DFT results

tetragonal Li3O4U in I4/mmm by PBE => theoretical Eg^dir 0.59 eV